We ran TASK on V_O near the a-ZrO2/a-Al2O3 interface (site in the amorphous Al2O3 film, 0.5 Å off interface 2, bonds to 2 aluminum and 1 zirconium) (remark: one site in one model; a nearby site is lower; a lower state of another sort isn't counted; a lower structure may be missing; the same calculation in HSE06 missed its lab check) and found that its transition level above valence band of amorphous ZrO2 (+2/+1) is 2.78 eV.